Simulation summary

When the sigma-3 asymmetric tilt grain boundary (55-7)/(-1-13) with tilt axis [1-10] in fcc Ir is calculated with r2SCAN, the d_min(Ir-Ir) is 2.43 Å.